Q: What does HSE06 give for Ag on Zn's site next to interstitial Li in wurtzite ZnO (P63mc) (charge +1, spin 1/2, about Cs symmetry, nucleus: O with 4 Zn at 1.94 to 1.98 Å, 4.55 Å from the atom with the most spin)?
A: The isotropic part of the ¹⁷O hyperfine tensor is -1.84 MHz, the uniaxial hyperfine constant b of the oxygen-17 nucleus (A∥ = a + 2b) is -1.89 MHz, the ¹⁷O quadrupolar coupling constant C_Q is 0.21 MHz, the EFG asymmetry parameter η is 0.33, the spin density integrated over the atom's Voronoi cell is 0.010 electrons and the p-projected spin magnetization within the atom's PAW sphere is 0.009 electrons.

Task: estimate the rev-vdW-DF2 result for the band of the rock of CH3 bonded to N (mixed with the antisymmetric N-C stretch of CH3 bonded to N; the 4th highest in wavenumber of 4 such; one mode per cell) at the reacting site after the step O-SiMe3* + SiH(NMe2)3 → O-SiH(NMe2)2* + SiMe3(NMe2) (earlier: SiMe3(NMe2) binds at O-H and loses NMe2 as HNMe2) on alpha-cristobalite SiO2 (101) surface carrying 4.9 × 10¹⁴ single silanols/cm² (cell covering 1.6 square nanometres) (remark: such values missed their lab check in r2SCAN+rVV10; the product may have lower forms).
Answer: harmonic vibrational frequency 1043 cm-1

Q: What does r²SCAN give for an O atom (bonded to 1 In and 2 Ga; 2.93 Å from the defect) at an O vacancy holding one H (charge +1; as H on metal; the missing O was bonded to 1 In, 1 Ga and 1 Zn; nearest metals Ga at 1.7 Å, In at 2.0 Å, Zn at 3.2 Å, Ga at 3.2 Å and In at 3.7 Å) in amorphous indium gallium zinc oxide with an atomic ratio of In:Ga:Zn = 3:2:1 (remark: not checked against measurements; a learned potential made the glass; includes a lasting rearrangement of the glass; without the cell's charged background, about 0.2 eV higher per unit of positive charge; with the core hole its sign may differ)?
A: The initial-state O 1s core-level binding energy shift relative to the O average in the defect-free film is -0.13 eV and the initial-state O 1s core-level shift (CLS) from the same atom's binding energy in the pristine structure is 0.22 eV.

Task: estimate the r2SCAN molecular dynamics result for the recoil ejection of H from the surface of aminated m-HfO2(001) (μ-NH2: 3.8 per nm², μ-OH: 3.8 per nm²) (PKA: H with 1 H–O bond to the surface, depth from topmost atom: 1.39 Å, E_PKA = 6.002 eV, direction: outward normal, cell: 1.06 nm², temperature: 0 K, one trajectory).
Answer: H restoring force (t = 40.21 fs) 0.01 eV/Å

Q: What does r²SCAN give for the fcc Cu Σ5(310)[001] symmetric tilt grain boundary with substitutional Ni (boundary decorated with one Ni atom per 0.20 nm², elongated along its normal at 0 K with the cross-section held fixed, bicrystal cell of 40 sites, smallest width 3.6 Å, interboundary distance 12 Å) (remark: the boundary hardly binds this guest, so it's unlikely to reach this coverage)?
A: The ½(σ_xx + σ_yy) at peak σ_zz, z along the loading normal, tension positive is 11.8 GPa and the tangential stress on the boundary plane at the peak normal stress is 0.0 GPa.

Q: What does r²SCAN give for the Σ5 (210)[001] symmetric tilt coincidence-site-lattice boundary in CsCl-type NiAl with Mn occupying the Al site (solute on the roomiest Al site, 0.73 nm² of boundary per solute atom) (remark: not checked against measurements)?
A: The segregation energy relative to a substitutional site in bulk NiAl (negative = favorable segregation) is -0.08 eV.

Q: What does binary-encounter-Bethe (BEB) theory on G0W0 levels//ωB97X-D3(BJ) give for gaseous CFBr2I (name: dibromofluoroiodomethane) (remark: not checked against measurements)?
A: The electron-impact total ionization cross section (TICS) at 12 eV is 0.974 Å², the electron-impact total ionization cross section (TICS) at 15 eV is 3.55 Å², the electron-impact total ionization cross section (TICS) at 20 eV is 7.29 Å², the electron-impact total ionization cross section (TICS) at 30 eV is 12.1 Å², the electron-impact total ionization cross section (TICS) at 50 eV is 15.6 Å² and the electron-impact total ionization cross section (TICS) at 70 eV is 16.0 Å².

Q: What does rev-vdW-DF2//r2SCAN+rVV10 give for the etch step (*Ge)2(*SiH)Ge• + IF5(g) → (*Ge)2(*SiH)GeF + IF4(g) (the dangling bond taking F from IF5) on H-covered Si0.5Ge0.5(100) surface (2×1, 1 H on each dimer atom) (computational cell spanning 1.22 nm² in the surface plane) (remark: not checked against measurements; one random arrangement of the alloy; other bonds change too)?
A: The overall reaction energy (isolated reactants to isolated products) is -0.97 eV, the final-state energy relative to the separated reactants (products still adsorbed) is -2.58 eV and the desorption energy of the gas-phase product is 1.62 eV.

Q: What does PBEsol ΔSCF on HSE06+D3(BJ) geometries give for a W atom (bonded to 5 S at 2.37 to 2.40 Å; 2.3 Å from the defect's centre; 3.0 Å into the monolayer WS2 from the other interface) at an S vacancy (charge 0; 1.5 Å into the monolayer WS2 from the interface) in a stack of amorphous HfO2 on single-layer WS2 (remark: atoms' shifts narrowly missed their lab check; one small model of the interface)?
A: The W 4f binding energy shift with respect to the same atom without the defect is -0.08 eV, the W 4f chemical shift due to initial-state effects, relative to the same atom in the defect-free system is -0.01 eV and the final-state contribution to the W 4f core-level shift relative to the same atom without the defect is -0.07 eV.

Q: What does HSE06 + one-dimensional multiphonon theory give for Cr on Ti's site in rutile TiO2 (P42/mnm) (net spin 2 μB at charge 0 and 3 μB at charge -1) (remark: depends on the cell's size; the host also self-traps holes; near or past the s-wave limit, so it only shows fast capture; such values missed their lab check badly, and real capture can be far faster)?
A: The direct non-radiative multiphonon capture cross-section for holes at room temperature, defect initially in charge state -1 is 5.5e-14 cm², the direct non-radiative multiphonon capture cross-section for holes at 150 K, defect initially in charge state -1 is 8.9e-14 cm², the direct non-radiative multiphonon capture cross-section for holes at 450 K, defect initially in charge state -1 is 4.1e-14 cm², the C_p (300 K, direct multiphonon capture, defect charge q = -1 before capture) is 4e-07 cm³/s and the local Arrhenius activation energy of the cross-section for capturing a hole at charge -1, near 300 K is -0.02 eV.

Task: estimate the r2SCAN+rVV10 result for the reaction Ti-O + HCl → Ti-Cl + H-O of one molecule with one Ti-O bond in glassy SrTiO3 (one typical scissile bond of 1.8 Å, first coordination shell of the attacked Ti: 4 O, of the leaving O: 1 Ti, 3 Sr at 109°, 114° and 124° from the bond) (remark: a learned potential made the glass; other bonds change too; the molecule falls apart with no barrier; the attacked bond doesn't fully break; includes a lasting rearrangement of the glass).
Answer: ZPE correction to the reaction energy (from the gas-phase molecule and pristine glass) 0.16 eV

Task: estimate the r²SCAN result for an O atom (bonded to 2 In and 1 Ga; 3.41 Å from the defect) at an O vacancy with one H 2.3 Å away (charge -1; as H on metal; the missing O was bonded to 1 In and 2 Ga; the metals nearest to the vacant site are Ga at 1.7 Å, In at 1.7 Å, Ga at 2.2 Å, Zn at 3.2 Å and In at 3.2 Å) in amorphous indium gallium zinc oxide with an atomic ratio of In:Ga:Zn = 2:1:1 (remark: not checked against measurements; a learned potential made the glass; it may ionize in a larger cell; metals trap two of the electrons, and in HSE06 such forms are almost never as stable as charge +1; without the cell's charged background, about 0.2 eV higher per unit of positive charge; with the core hole its sign may differ).
Answer: initial-state O 1s core-level binding energy shift relative to the O average in the defect-free film -0.13 eV and initial-state O 1s core-level shift (CLS) from the same atom's binding energy in the pristine structure 0.05 eV

Q: What does binary-encounter-Bethe (BEB) theory on G0W0 levels//ωB97X-D3(BJ) give for gaseous RhH(OAc)2 (name: bis(acetato)hydridorhodium) (remark: not checked against measurements)?
A: The electron-impact total ionization cross section (TICS) at 10 eV is 0.102 Å², the electron-impact total ionization cross section (TICS) at 12 eV is 0.723 Å², the electron-impact total ionization cross section (TICS) at 15 eV is 2.65 Å², the electron-impact total ionization cross section (TICS) at 20 eV is 7.12 Å², the electron-impact total ionization cross section (TICS) at 30 eV is 14.0 Å² and the electron-impact total ionization cross section (TICS) at 50 eV is 20.2 Å².

Task: estimate the rev-vdW-DF2 result for SiH3SiH2SiH2 adsorbed on Co/Si-terminated CoSi(100) precovered with 8.5 Cl per nm² (1.17 nm² cell) (remark: the surface itself rearranges; the layer rearranges into a higher form than its reference, and a lower one may exist).
Answer: Bader charge on the adsorbate (net) 0.25 e, adsorption-induced work function change -0.22 eV and highest-frequency harmonic mode of the adsorbate 2219 cm-1

Q: What does harmonic transition-state theory on rev-vdW-DF2 give for the reaction CH3OH* → CH3* + OH* on Mo(110) precovered with 1.1 PhMe per nm² (1.75 nm² cell) (remark: this method missed its lab check on clean surfaces' barriers)?
A: The log10 k_fwd (s⁻¹) at 200 °C is 4.7, the log10 k_fwd (s⁻¹) at 300 °C is 6.2, the log10 k_fwd (s⁻¹) at 400 °C is 7.3 and the log10 of the reverse reaction rate per site in s⁻¹ at unit coverages and 300 °C is -11.1.

Q: What does LDA give for Pca2₁ ZrO2 with 12.5% V on cation sites and 6.25% N on anion sites (fully relaxed at zero stress, one Zr28V4O60N4 special quasirandom structure, uniform switching path that exchanges the polar and spacer layers) (remark: not checked against measurements; the polar phase is strongly distorted; a more distorted form of the stress-free polar phase is lower)?
A: The polarization switching barrier is 18.1 meV per formula unit, the energy offset of the reversed-polarization state from the starting state, without dopant migration is 16.8 meV per formula unit and the half of the polarisation reversal 2P_s along the c-axis is 37.0 μC cm⁻².